Calculated properties

We ran optB88-vdW//rev-vdW-DF2 on the reaction SiH2I2* → SiHI2* + H* on Si-terminated TaSi2(10-12) precovered with 6.5 I per nm² (1.53 nm² cell) (remark: the same calculation in rev-vdW-DF2 missed its lab check on clean surfaces' barriers; the barrier may be far too high, as the path may not begin at the reactant's lowest pose; the surface itself rearranges; the search may have missed a lower arrangement of the layer; a lower path, on which other bonds change too, may exist; it binds differently on the clean surface; the clean surface's value is doubtful) and found that its change in transition-state energy from the clean surface, with both energies relative to the gas is 2.72 eV. We ran HSE06 on a Rh dopant on a Ga site in CuAu-I ordered In0.5Ga0.5As (net spin 1 μB at charge +1 and 2 μB at charge 0) (remark: the spin is unsure; such values missed their lab check) and found that its relaxation energy in charge state +1, from the equilibrium geometry of charge state 0 is 0.13 eV, its S_HR in charge state +1, from the geometry of charge state 0 is 11, its energy of the effective phonon mode at charge +1, 1D configuration coordinate for the +1/0 transition is 11 meV, its relaxation energy in charge state 0, from the equilibrium geometry of charge state +1 is 0.15 eV, its S_HR in charge state 0, from the geometry of charge state +1 is 11 and its energy of the effective phonon mode at charge 0, 1D configuration coordinate for the +1/0 transition is 12 meV. We ran r2SCAN on an In atom (bonded to 5 O and 1 H; to 6 O without the defect; 2.09 Å from the defect) at an O vacancy holding two H (charge +2; as one H on metal and a hydroxyl; the missing O was bonded to 4 In; nearest metals In at 2.2 Å, In at 2.2 Å, In at 2.5 Å, Zn at 3.0 Å and In at 3.1 Å) in amorphous oxide with a metal composition of In:Ga:Zn = 2:1:3 (remark: not checked against measurements; a learned potential made the glass; includes a lasting rearrangement of the glass; without the cell's charged background, about 0.2 eV higher per unit of positive charge; with the core hole its sign may differ) and found that its initial-state contribution to the In 1s binding energy shift from the average over In atoms in the defect-free film is 0.10 eV and its initial-state In 1s core-level binding energy shift relative to the same atom in the defect-free structure is 0.36 eV. We ran r2SCAN-D4//ωB97X-D3(BJ) (ωB97X-V for some structures) on the ligand-exchange pathway from WHBr4 + SiH4 to WH2Br3 + SiH3Br in the gas phase (remark: not checked against measurements; strong spin-orbit coupling is left out) and found that its enthalpy of the doublet transition state relative to the separated reactants at 298 K is 48.3 kJ/mol. We ran r2SCAN on a Zn atom (bonded to 4 O; 3.75 Å from the defect) at an O vacancy (charge +2; the missing O was bonded to 4 Zn; nearest metals Zn at 1.9 Å, Zn at 1.9 Å, Zn at 2.1 Å, Zn at 2.3 Å and Zn at 3.4 Å) in amorphous In-Zn-O with In:Zn = 1:5 (remark: not checked against measurements; a learned potential made the glass; includes a lasting rearrangement of the glass; without the cell's charged background, about 0.2 eV higher per unit of positive charge; with the core hole its sign may differ) and found that its initial-state contribution to the Zn 1s binding energy shift from the average over Zn atoms in the defect-free film is 0.80 eV and its initial-state Zn 1s core-level binding energy shift relative to the same atom in the defect-free structure is 0.29 eV. When a complex of one oxygen vacancy and 2 hydrogen atoms near the interface of Al2O3 on GaN(0001) (0.8 Å into the amorphous Al2O3 from interface 1, the Ga face, (0001), of GaN against Al2O3) is calculated with HSE06 (remark: one site in one model; not checked against measurements), the energy required to remove 2 H as free atoms, with the charge staying at +1 is 3.43 eV, the energy required to remove 2 H as free atoms, with the charge staying at 0 is 4.62 eV and the binding energy of 2 H atoms with respect to free atoms, positive for bound, Fermi level at the GaN conduction-band edge is 4.62 eV. We ran r2SCAN on the complex formed by a H interstitial and an Y dopant on a Zr site in ordered Hf0.5Zr0.5O2 (space group Pc) (net spin 1 μB at charge -1 and 0 μB at charge -2, in a metastable form at charge -1) (remark: one charge is never the lowest (negative U); the host also self-traps holes; from an extrapolated curve; such barriers missed their lab check, and real ones can be far lower) and found that its classical activation energy for hole capture at charge -2, from the CC diagram is 0.01 eV. When the complex formed by a F interstitial and S on a lattice site in diamond-cubic Ge (space group Fd-3m) (net spin 1 μB at charge 0 and 0 μB at charge -1) is calculated with HISS (remark: one charge is never the lowest (negative U); it has rearranged away from the named sites), the ΔQ in the one-dimensional configuration coordinate diagram (0/-1) is 6.50 amu^½ Å and the largest single-atom relaxation between charge states 0 and -1 is 0.77 Å. We ran DD-RSH-CAM on a Na dopant on a Sr site in Aurivillius-phase SrBi2Ta2O9 (space group Cmc2_1) and found that its d_min(Na–O), q = +1 is 2.46 Å, its displacement of Na from the lattice site in charge state +1 is 0.15 Å, its d_min(Na–O), q = -1 is 2.53 Å and its displacement of Na from the lattice site in charge state -1 is 0.08 Å. When diffusion of the pair of substitutional Mn and a vacancy on Al sites along the Σ3 (112)[1-10] symmetric tilt grain boundary in L12 Al3Sc is calculated with PBEsol (remark: not checked against measurements), the migration energy along [1-10] is 1.58 eV, the migration energy along [11-1] is 1.37 eV, the migration barrier along the easiest direction, referenced to bulk is 0.17 eV and the migration barrier in the easiest direction minus the bulk's, plus the segregation energy is -0.36 eV. We ran r2SCAN-D4//ωB97X-D3(BJ) on the gas-phase oxidative addition Mo(EtCp)2 + CH3OH → MoH(CH3O)(EtCp)2 (remark: the same calculation in ωB97M-V missed its lab check on activation energies) and found that its enthalpy barrier at 298 K with respect to the free reactants on the singlet potential energy surface is 26.3 kJ/mol. When Ni_Ga substitutional defect at a 30° Shockley partial with Ga core in cubic GaP (space group F-43m) (Burgers vector 1/6⟨112⟩, line along ⟨110⟩, glide plane (111), core structure: glide set, with its core atoms paired along the line, one defect per 15.4 Å of line) is calculated with HSE06 on r2SCAN geometries (remark: the same calculation in r2SCAN missed its lab check in Si), the E_b to the dislocation (E_b > 0 attractive), E_F at midgap, q_core = 0, q_bulk = -1 is 0.43 eV, the defect–dislocation interaction energy at defect charge q = 0, with attraction counted as positive is 1.17 eV and the defect–dislocation interaction energy at defect charge q = -1, with attraction counted as positive is -0.07 eV. We ran r2SCAN+rVV10 on single Ta atom on freestanding 1H-MoSe2 monolayer with two adjacent Se column vacancies (four Se atoms missing) (where it lands) (remark: this method missed its lab check) and found that its perpendicular distance from the mid-plane of the sheet is 1.66 Å. We ran r2SCAN on r2SCAN+rVV10 geometries on a V atom (in ClHO2V; bonded to 2 O and Cl, and to O of the surface) of the adsorbed product of the step O-VOCl2* + H2O → O-VOCl(OH)* + HCl (earlier: VOCl3 binds at O-H and loses Cl as HCl) on α-cristobalite SiO2(101) with 4.9 Q³ silanols/nm² (coverage 0.61 per nm²) (remark: the product may have lower forms; less sure, as electrons probably drifted into a level that the hole pulls down) and found that its final-state partial charge on V from Bader analysis, including the charge of the core hole is 1.85 e and its Bader electron gain ΔN of the adsorbate in response to core ionization (overestimates the transferred charge) is 0.42. We ran LAK on r2SCAN geometries on a Zn atom (bonded to 4 O; 3.67 Å from the defect) at an O vacancy (charge +2; the missing O was bonded to 2 In and 1 Ga; nearest metals In at 2.3 Å, Ga at 2.7 Å, In at 2.8 Å, Ga at 3.1 Å and Ga at 3.3 Å) in amorphous oxide with a metal composition of In:Ga:Zn = 1:4:1 (remark: such values missed their lab check; a learned potential made the glass) and found that its ⁶⁷Zn quadrupole coupling constant (C_Q) is 27.9 MHz. We ran DD-PBE0 on HSE06 geometries on the complex formed by a Fe dopant on a Ga site and an As dopant on a N site in alpha-GaN (charge -1, spin 2, about C1 symmetry, nucleus: Ga with 4 N at 1.90 to 1.96 Å, 3.23 Å from the atom with the most spin) (remark: the isotropic part lacks core polarization) and found that its gallium-69 contact hyperfine constant is 12.8 MHz and its ⁶⁹Ga anisotropic hyperfine parameter b (A∥ = a + 2b) is 0.83 MHz.